Relaxed structures from a DFT study of interstitial O at the threading screw (c-type) dislocation in GaN (P63mc)

They can include metastable forms and reference structures, such as a clean host or a free molecule. Learned potentials proposed many of the starting structures, and made any amorphous part.

The host after the guest has left (336 Ga and 336 N atoms), relaxed in r2SCAN:
672
Lattice="17.5781 -19.2567 2.5678 20.6375 19.2567 -2.5087 0 0 10.3674" pbc="T T T"
N 16.965 10.531 -1.354
N 15.377 13.298 -1.429
N 23.311 10.563 -1.291
N 24.892 13.329 -1.285
N 20.137 10.552 -1.246
N 18.541 13.314 -1.213
N 21.717 13.325 -1.168
N 20.106 16.088 -0.973
N 23.286 16.094 -0.998
Ga 13.748 8.695 -0.931
Ga 26.519 8.725 -0.85
Ga 15.343 11.452 -0.826
Ga 15.342 5.947 -0.662
Ga 16.938 8.701 -0.692
Ga 24.921 11.477 -0.718
Ga 24.914 5.988 -0.631
Ga 20.131 8.717 -0.594
Ga 23.325 8.729 -0.646
Ga 18.531 11.46 -0.634
Ga 21.726 11.472 -0.596
Ga 16.925 14.214 -0.614
Ga 18.537 5.962 -0.504
Ga 21.727 5.978 -0.492
Ga 20.119 14.216 -0.479
Ga 23.315 14.223 -0.512
N 4.246 3.24 -0.256
Ga 16.949 3.211 -0.322
Ga 20.135 3.223 -0.264
Ga 23.304 3.24 -0.311
Ga 18.502 16.961 -0.281
Ga 21.695 16.965 -0.241
Ga 12.195 0.46 0.022
Ga 15.384 0.466 -0.003
Ga 18.569 0.469 0.012
Ga 21.745 0.479 0.026
Ga 24.904 0.503 0.009
N 32.852 3.308 0.034
N 7.492 3.227 0.055
N 9.259 0.387 0.235
Ga 2.631 2.287 0.225
Ga 17.007 -2.284 0.33
Ga 5.825 2.285 0.349
Ga 23.386 -2.266 0.383
Ga 34.461 2.284 0.381
Ga 13.824 -2.283 0.489
N 9.049 5.945 0.495
Ga 26.569 -2.233 0.593
N 31.212 5.994 0.55
N 10.617 8.697 0.682
Ga 24.981 -5.018 0.771
N 8.944 -3.145 0.784
N 10.735 3.21 0.804
N 29.648 8.75 0.783
N 7.427 -5.926 0.934
Ga 12.241 -5.021 0.921
Ga 10.631 -2.243 0.944
Ga 9.047 2.382 0.869
Ga 31.22 2.641 0.901
N 29.421 3.4 0.923
Ga 7.391 5.029 0.867
Ga 32.9 5.108 0.889
N 12.219 5.939 0.964
N 28.007 6.043 1.006
N 13.79 8.69 1.024
N 31.361 -3.162 1.08
Ga 8.983 7.775 1.14
N 26.462 8.762 1.105
N 15.389 11.432 1.127
Ga 10.647 -7.769 1.165
Ga 28.152 -5.004 1.153
N 24.889 11.508 1.237
N 5.808 -3.164 1.318
N 15.369 5.916 1.295
N 24.886 5.967 1.324
N 16.961 8.682 1.262
N 23.305 8.727 1.308
N 18.552 11.458 1.319
N 16.978 14.213 1.339
Ga 29.738 -7.794 1.42
Ga 9.06 -4.982 1.376
N 13.797 3.133 1.437
N 26.451 3.189 1.418
Ga 10.58 5.02 1.385
N 20.134 8.705 1.36
N 21.721 11.482 1.357
N 23.304 14.257 1.442
Ga 7.475 -7.769 1.523
N 34.509 -3.163 1.462
Ga 29.727 -2.17 1.474
Ga 29.642 5.169 1.471
N 18.547 5.931 1.451
N 21.722 5.95 1.463
Ga 12.161 7.782 1.525
N 20.136 14.236 1.474
Ga 31.32 -5.034 1.632
N 16.968 3.163 1.635
N 23.313 3.188 1.645
Ga 28.086 7.859 1.606
Ga 13.754 10.53 1.624
N 7.157 -0.373 1.662
N 32.819 -0.328 1.74
N 28.253 0.408 1.73
N 20.145 3.179 1.692
Ga 26.51 10.588 1.744
N 18.551 16.993 1.672
N 21.712 17.003 1.713
Ga 5.872 -5.03 1.793
N 1.013 -0.407 1.838
N 4.158 -0.391 1.8
Ga 15.344 7.778 1.83
Ga 15.368 13.249 1.801
Ga 7.392 -2.253 1.892
N 36.048 -0.402 1.882
Ga 13.748 5.024 1.864
Ga 26.507 5.073 1.882
Ga 24.918 7.822 1.884
Ga 16.948 10.522 1.875
Ga 23.326 10.565 1.939
Ga 24.921 13.327 1.944
Ga 32.884 -2.268 2.049
N 12.248 0.287 1.978
N 15.412 0.393 1.952
N 18.588 0.417 1.968
N 21.774 0.425 1.984
N 24.973 0.42 1.973
Ga 28.102 2.348 1.955
Ga 18.54 7.788 1.997
Ga 21.731 7.806 2.016
Ga 20.136 10.545 1.984
Ga 18.541 13.28 2.015
N 29.545 -0.247 2.055
Ga 12.227 2.217 2.054
Ga 16.946 5.039 2.099
Ga 23.325 5.063 2.116
Ga 21.728 13.304 2.062
N 18.61 -16.021 2.244
Ga 4.243 -2.279 2.184
N 2.617 2.351 2.18
Ga 20.139 5.05 2.175
Ga 23.318 16.06 2.229
N 15.403 -16.02 2.302
N 17.016 -2.336 2.284
N 20.209 -2.326 2.266
N 23.413 -2.322 2.342
Ga 8.801 0.342 2.308
Ga 15.378 2.286 2.32
Ga 24.918 2.317 2.321
N 5.802 2.378 2.298
N 34.445 2.367 2.333
Ga 20.125 16.04 2.255
N 13.836 -2.361 2.44
Ga 18.559 2.298 2.405
Ga 21.741 2.308 2.415
N 17.002 -13.284 2.505
N 20.211 -13.284 2.508
N 18.614 -5.069 2.488
N 21.812 -5.063 2.531
N 18.608 -10.546 2.608
N 17.013 -7.807 2.636
N 20.212 -7.806 2.616
N 15.418 -5.077 2.592
N 26.649 -2.341 2.574
Ga 2.594 0.461 2.58
Ga 5.712 0.473 2.581
Ga 34.457 0.456 2.623
Ga 37.644 0.453 2.644
Ga 31.326 0.592 2.603
N 23.422 -13.292 2.686
N 13.808 -13.249 2.664
N 15.409 -10.537 2.694
N 21.814 -10.547 2.68
N 23.412 -7.802 2.748
N 25.009 -5.052 2.727
Ga 17.005 -0.453 2.705
Ga 20.184 -0.446 2.71
Ga 23.373 -0.433 2.74
Ga 26.58 -0.428 2.745
Ga 17.018 -16.975 2.791
N 13.812 -7.809 2.81
Ga 13.844 -0.459 2.757
N 8.961 2.268 2.825
N 31.244 2.498 2.805
N 7.42 5.057 2.821
N 32.859 5.122 2.841
N 25.013 -10.556 2.907
N 12.199 -10.523 2.94
N 12.231 -5.087 2.872
N 10.677 -2.421 2.904
N 26.599 -7.808 3.019
Ga 18.617 -3.199 2.983
Ga 21.805 -3.19 3.015
Ga 4.201 3.211 2.971
Ga 15.421 -14.218 3.131
Ga 18.608 -14.22 3.057
Ga 21.792 -14.222 3.142
N 10.607 -7.762 3.122
N 28.198 -5.077 3.109
Ga 15.444 -3.207 3.074
Ga 10.714 -0.534 3.109
N 9.029 7.761 3.098
Ga 17.018 -11.465 3.243
Ga 20.202 -11.465 3.238
Ga 17.029 -5.955 3.21
Ga 20.21 -5.95 3.182
Ga 25.005 -3.167 3.177
Ga 18.615 -8.709 3.259
Ga 21.797 -8.707 3.319
Ga 23.392 -5.943 3.303
N 9.008 -4.987 3.337
Ga 7.375 3.177 3.267
Ga 32.926 3.249 3.269
N 10.625 4.967 3.347
Ga 23.382 -11.47 3.396
Ga 13.838 -11.438 3.408
Ga 15.434 -8.707 3.353
N 29.783 -7.808 3.376
Ga 13.853 -5.967 3.395
Ga 12.301 -3.236 3.373
N 29.921 -2.487 3.425
N 29.634 5.09 3.419
Ga 24.973 -8.716 3.527
N 7.428 -7.745 3.48
N 12.203 7.746 3.483
Ga 12.239 -8.69 3.593
Ga 26.556 -5.959 3.583
N 31.415 -5.101 3.579
N 28.063 7.819 3.564
N 13.79 10.518 3.58
Ga 10.648 -11.435 3.729
Ga 10.654 -5.925 3.743
Ga 28.188 -3.243 3.659
Ga 8.978 5.921 3.72
N 26.483 10.576 3.7
Ga 28.148 -8.719 3.85
N 5.841 -4.976 3.751
N 13.795 4.981 3.822
N 26.469 5.061 3.838
Ga 31.302 5.981 3.777
N 15.377 7.757 3.786
N 24.895 7.81 3.839
N 16.968 10.525 3.829
N 15.383 13.282 3.753
Ga 9.06 -8.677 3.934
N 7.426 -2.17 3.851
N 28.005 2.304 3.905
Ga 10.571 8.693 3.91
N 20.141 10.546 3.938
N 23.311 10.565 3.893
N 24.892 13.333 3.9
Ga 29.747 -5.975 3.996
Ga 9.077 -3.16 3.988
N 33.009 -2.285 3.991
N 12.241 2.174 3.998
Ga 10.564 3.135 3.998
Ga 29.673 3.253 4.016
N 18.554 7.774 3.95
N 21.726 7.793 3.969
Ga 29.701 8.736 4.012
N 18.554 13.296 3.97
N 21.721 13.322 4.016
N 4.252 -2.231 4.14
Ga 29.734 -0.702 4.087
N 16.967 5.008 4.054
N 20.141 5.025 4.129
N 23.308 5.042 4.069
Ga 7.474 -5.921 4.162
Ga 12.152 5.927 4.192
N 20.118 16.079 4.211
N 23.289 16.094 4.186
Ga 31.402 -3.311 4.31
N 15.383 2.245 4.274
N 24.884 2.289 4.273
Ga 28.103 6 4.254
Ga 13.748 8.691 4.253
Ga 26.514 8.743 4.339
N 18.559 2.264 4.36
N 21.73 2.276 4.369
Ga 15.345 11.441 4.358
Ga 5.892 -3.172 4.543
N 31.353 0.348 4.54
N 2.644 0.502 4.532
N 5.847 0.535 4.514
Ga 15.343 5.945 4.522
Ga 16.94 8.696 4.493
Ga 23.324 8.731 4.538
Ga 24.919 11.483 4.468
N 34.516 0.492 4.573
N 37.679 0.493 4.597
Ga 26.507 3.268 4.633
Ga 24.918 5.994 4.552
Ga 20.133 8.713 4.591
Ga 18.536 11.449 4.552
Ga 21.727 11.47 4.588
Ga 16.939 14.183 4.573
N 17.006 -16.913 4.747
Ga 34.529 -3.246 4.686
N 13.776 -0.508 4.713
N 16.978 -0.49 4.66
N 20.161 -0.482 4.665
N 23.319 -0.476 4.693
N 26.405 -0.48 4.702
Ga 13.742 3.197 4.66
Ga 18.54 5.96 4.68
Ga 21.731 5.977 4.693
Ga 20.123 14.209 4.705
Ga 23.316 14.224 4.672
N 18.6 -3.225 4.938
Ga 7.503 -0.403 4.902
Ga 28.016 0.52 4.92
N 4.249 3.24 4.928
Ga 16.952 3.211 4.862
Ga 20.143 3.223 4.921
Ga 23.326 3.243 4.871
Ga 18.513 16.947 4.899
Ga 21.7 16.964 4.943
N 18.603 -14.173 5.012
N 15.393 -3.229 5.03
N 21.805 -3.222 4.972
Ga 32.942 -0.559 4.967
Ga 4.255 -0.449 5.034
N 15.406 -14.171 5.087
N 21.799 -14.168 5.096
N 20.212 -5.963 5.137
N 25.015 -3.218 5.138
Ga 1.057 -0.463 5.066
Ga 36.09 -0.477 5.103
N 10.462 -0.405 5.089
N 17.006 -11.437 5.197
N 20.207 -11.438 5.192
N 18.609 -8.701 5.213
N 17.006 -5.962 5.164
Ga 12.195 0.461 5.206
Ga 15.384 0.467 5.181
Ga 18.569 0.47 5.197
Ga 21.741 0.482 5.211
Ga 24.889 0.512 5.194
N 7.493 3.227 5.239
N 32.871 3.239 5.201
N 15.406 -8.695 5.307
N 21.813 -8.705 5.273
N 23.417 -5.965 5.259
N 12.165 -3.202 5.336
N 23.408 -11.452 5.35
N 13.809 -11.423 5.363
N 13.796 -5.957 5.352
N 9.26 0.388 5.419
Ga 2.635 2.287 5.408
Ga 15.427 -16.054 5.526
Ga 18.604 -16.05 5.472
N 12.199 -8.689 5.549
N 25.011 -8.725 5.483
N 26.61 -5.973 5.541
Ga 17.008 -2.282 5.513
Ga 20.196 -2.278 5.494
Ga 5.827 2.285 5.533
Ga 34.489 2.251 5.549
N 28.224 -3.206 5.616
Ga 23.384 -2.264 5.566
Ga 17.017 -13.297 5.734
Ga 20.195 -13.295 5.737
N 10.608 -11.44 5.686
N 10.589 -5.928 5.702
Ga 18.613 -5.031 5.719
Ga 13.824 -2.281 5.672
N 9.05 5.945 5.679
N 31.245 5.965 5.734
Ga 18.61 -10.541 5.839
N 28.195 -8.736 5.807
Ga 20.206 -7.785 5.846
Ga 15.427 -5.033 5.823
Ga 21.799 -5.028 5.76
Ga 26.561 -2.236 5.782
Ga 31.4 2.135 5.808
Ga 13.849 -13.276 5.906
Ga 23.375 -13.304 5.912
Ga 15.431 -10.533 5.928
Ga 21.793 -10.543 5.909
N 9.018 -8.687 5.89
Ga 17.022 -7.784 5.868
N 10.617 8.695 5.866
Ga 13.835 -7.781 6.042
Ga 23.39 -7.787 5.976
N 29.788 -5.968 5.953
Ga 24.979 -5.02 5.953
N 8.944 -3.141 5.968
N 29.737 3.148 6.009
N 10.736 3.21 5.988
N 29.662 8.729 5.968
Ga 24.976 -10.559 6.135
N 7.427 -5.919 6.119
Ga 12.243 -5.017 6.104
Ga 10.632 -2.241 6.128
Ga 9.048 2.383 6.053
Ga 7.392 5.029 6.051
Ga 32.887 5.018 6.059
N 12.22 5.939 6.148
Ga 12.242 -10.527 6.169
Ga 26.563 -7.795 6.247
N 31.397 -3.199 6.239
N 28.096 5.942 6.207
N 13.791 8.689 6.209
Ga 10.649 -7.76 6.35
Ga 28.139 -5.027 6.338
Ga 8.983 7.774 6.324
N 26.494 8.725 6.294
N 15.391 11.431 6.312
N 16.964 8.681 6.447
N 24.9 11.495 6.423
N 5.81 -3.161 6.502
N 15.371 5.915 6.479
N 24.913 5.951 6.508
N 20.138 8.704 6.544
N 23.316 8.719 6.492
N 18.551 11.462 6.505
N 21.724 11.48 6.541
N 16.971 14.225 6.528
Ga 29.737 -7.801 6.603
Ga 9.06 -4.978 6.56
N 34.539 -3.212 6.645
Ga 29.712 -2.285 6.607
N 13.799 3.133 6.621
N 26.529 3.171 6.584
Ga 10.581 5.02 6.569
Ga 29.743 4.985 6.607
N 18.552 5.929 6.635
N 21.733 5.946 6.647
N 23.305 14.253 6.627
Ga 7.474 -7.761 6.707
Ga 12.162 7.781 6.709
N 20.133 14.238 6.659
Ga 31.327 -5.053 6.816
N 7.16 -0.371 6.847
N 16.972 3.162 6.819
N 23.342 3.183 6.826
Ga 28.123 7.796 6.786
Ga 13.755 10.53 6.808
N 32.974 -0.499 6.912
N 28.232 0.361 6.876
N 20.156 3.177 6.876
Ga 26.522 10.565 6.926
N 18.535 17 6.855
N 21.706 17.003 6.898
Ga 5.872 -5.027 6.977
N 1.024 -0.41 7.022
N 4.162 -0.39 6.984
Ga 13.75 5.024 7.048
Ga 15.345 7.778 7.014
Ga 15.367 13.249 6.987
Ga 7.394 -2.251 7.076
N 36.081 -0.417 7.063
N 29.505 -0.34 7.143
N 15.413 0.392 7.136
Ga 28.167 2.29 7.119
Ga 26.537 5.048 7.069
Ga 24.931 7.809 7.067
Ga 16.949 10.522 7.06
Ga 23.33 10.56 7.123
Ga 24.924 13.319 7.127
N 12.249 0.286 7.162
N 18.59 0.417 7.152
N 21.779 0.425 7.168
N 24.986 0.413 7.158
Ga 12.229 2.216 7.238
Ga 18.543 7.788 7.181
Ga 21.737 7.804 7.2
Ga 20.136 10.546 7.169
Ga 18.536 13.288 7.201
Ga 21.727 13.304 7.246
Ga 32.915 -2.359 7.261
Ga 16.949 5.039 7.283
Ga 23.34 5.058 7.3
N 18.616 -16.021 7.427
Ga 4.245 -2.278 7.368
N 20.208 -2.326 7.45
Ga 31.401 0.497 7.44
N 2.619 2.351 7.365
Ga 20.145 5.049 7.359
Ga 20.114 16.046 7.438
Ga 23.314 16.058 7.413
N 15.415 -16.026 7.485
N 17.016 -2.337 7.468
N 23.411 -2.322 7.525
Ga 8.803 0.343 7.493
Ga 15.38 2.286 7.504
Ga 24.953 2.311 7.502
N 34.453 2.322 7.52
N 5.803 2.379 7.482
N 13.835 -2.362 7.624
Ga 18.564 2.298 7.589
Ga 21.755 2.308 7.597
N 17.003 -13.286 7.69
N 20.211 -13.284 7.692
N 18.613 -5.07 7.673
N 21.81 -5.063 7.715
N 18.607 -10.547 7.793
N 17.01 -7.81 7.821
N 20.211 -7.806 7.8
N 15.418 -5.079 7.777
N 26.642 -2.342 7.761
Ga 34.48 0.401 7.813
Ga 37.656 0.447 7.83
Ga 2.599 0.461 7.764
Ga 5.714 0.474 7.765
N 13.8 -13.282 7.862
N 23.423 -13.293 7.87
N 15.404 -10.547 7.882
N 21.813 -10.547 7.864
N 23.411 -7.804 7.931
N 25.006 -5.056 7.909
Ga 13.845 -0.46 7.941
Ga 17.006 -0.453 7.89
Ga 20.186 -0.445 7.895
Ga 23.378 -0.433 7.925
Ga 17.027 -16.978 7.973
N 13.811 -7.813 7.995
Ga 26.584 -0.428 7.962
N 8.962 2.269 8.01
N 32.817 5.025 8.017
N 7.419 5.058 8.005
N 25.012 -10.559 8.091
N 12.199 -10.535 8.126
N 12.231 -5.09 8.057
N 10.677 -2.422 8.088
Ga 18.609 -14.221 8.241
N 26.595 -7.816 8.202
Ga 18.617 -3.2 8.167
Ga 21.804 -3.19 8.199
Ga 4.201 3.212 8.155
Ga 15.425 -14.227 8.315
Ga 21.792 -14.222 8.326
N 10.609 -7.769 8.307
N 28.183 -5.099 8.295
Ga 15.443 -3.209 8.258
Ga 10.714 -0.535 8.294
N 9.029 7.763 8.282
Ga 17.017 -11.469 8.427
Ga 20.201 -11.465 8.422
Ga 18.614 -8.711 8.444
Ga 17.028 -5.958 8.394
Ga 20.208 -5.951 8.367
Ga 24.999 -3.171 8.361
Ga 32.918 3.164 8.443
Ga 15.431 -8.715 8.538
Ga 21.796 -8.708 8.503
Ga 23.389 -5.944 8.487
N 9.008 -4.99 8.521
N 29.897 -2.593 8.526
Ga 7.375 3.178 8.451
N 10.625 4.968 8.53
Ga 13.83 -11.463 8.591
Ga 23.381 -11.472 8.58
N 29.783 -7.812 8.56
Ga 13.852 -5.971 8.58
Ga 12.301 -3.238 8.557
N 29.634 4.914 8.579
Ga 24.969 -8.72 8.711
N 7.434 -7.755 8.664
N 12.203 7.748 8.667
N 28.072 7.775 8.741
Ga 12.238 -8.701 8.778
Ga 26.545 -5.971 8.771
N 31.417 -5.107 8.767
N 13.79 10.523 8.764
Ga 10.655 -11.469 8.917
Ga 10.653 -5.93 8.927
N 5.842 -4.98 8.935
Ga 28.163 -3.27 8.851
Ga 8.978 5.923 8.903
N 26.488 10.561 8.881
Ga 28.147 -8.722 9.034
N 7.425 -2.172 9.035
N 13.795 4.982 9.005
N 26.455 5.033 9.024
Ga 31.255 5.908 8.96
N 15.376 7.76 8.97
N 24.895 7.802 9.021
Ga 9.063 -8.693 9.117
Ga 29.7 -0.799 9.098
N 27.861 2.212 9.061
N 18.552 7.777 9.134
Ga 10.571 8.695 9.093
Ga 29.745 -5.979 9.177
Ga 9.076 -3.163 9.172
N 32.959 -2.26 9.219
N 12.24 2.174 9.182
Ga 10.563 3.136 9.181
N 16.965 5.009 9.237
N 21.724 7.795 9.152
Ga 29.698 8.715 9.194
Ga 7.475 -5.928 9.345
N 4.249 -2.233 9.324
N 31.309 0.367 9.348
N 20.137 5.026 9.312
N 23.302 5.039 9.252
Ga 29.499 3.105 9.402
Ga 12.152 5.929 9.375
Ga 28.104 5.948 9.421
Ga 31.367 -3.318 9.513
N 15.38 2.245 9.457
N 18.554 2.263 9.542
N 21.716 2.272 9.549
N 24.84 2.272 9.451
Ga 5.891 -3.175 9.727
N 2.638 0.501 9.717
N 5.844 0.534 9.698
N 16.977 -0.492 9.844
N 20.162 -0.483 9.849
N 34.48 0.504 9.775
N 37.663 0.493 9.785
Ga 13.741 3.197 9.843
Ga 26.449 3.242 9.83
N 17.008 -16.919 9.931
Ga 34.503 -3.222 9.876
N 13.775 -0.509 9.897
N 23.326 -0.481 9.878
N 26.445 -0.475 9.919
N 30.601 1.481 9.927
N 18.6 -3.227 10.122
Ga 32.852 -0.458 10.14
Ga 7.501 -0.404 10.086
Ga 28.122 0.493 10.138
N 18.6 -14.175 10.196
N 15.392 -3.232 10.214
N 21.806 -3.223 10.156
Ga 4.251 -0.45 10.218
N 15.397 -14.187 10.271
N 21.798 -14.167 10.28
N 17.004 -5.967 10.348
N 20.211 -5.964 10.321
N 25.018 -3.22 10.322
Ga 1.047 -0.461 10.25
Ga 36.066 -0.469 10.292
N 10.461 -0.406 10.274
N 17.001 -11.444 10.381
N 20.205 -11.438 10.375
N 18.607 -8.703 10.397
N 23.418 -5.965 10.443
N 13.792 -11.456 10.545
N 23.407 -11.451 10.534
N 15.4 -8.708 10.492
N 21.813 -8.705 10.457
N 13.793 -5.964 10.537
N 12.165 -3.206 10.52
Ga 15.43 -16.068 10.715
Ga 18.604 -16.051 10.656
N 12.193 -8.71 10.735
N 25.013 -8.722 10.668
N 26.616 -5.964 10.73
Ga 20.197 -2.279 10.678
N 28.25 -3.176 10.814
Ga 17.009 -13.303 10.919
Ga 20.193 -13.295 10.92
N 10.599 -11.495 10.875
N 10.588 -5.935 10.886
Ga 18.611 -5.034 10.902
Ga 21.799 -5.029 10.944
Ga 18.605 -10.544 11.022
N 28.196 -8.733 10.991
Ga 20.204 -7.787 11.03
Ga 15.425 -5.037 11.007
Ga 13.824 -13.314 11.078
Ga 23.375 -13.303 11.096
Ga 15.419 -10.549 11.109
Ga 21.792 -10.543 11.093
N 9.018 -8.706 11.073
Ga 17.017 -7.791 11.051
N 29.79 -5.961 11.135
Ga 13.829 -7.792 11.225
Ga 23.39 -7.787 11.16
Ga 24.977 -10.557 11.319
Ga 12.228 -10.553 11.352
Ga 26.566 -7.788 11.432
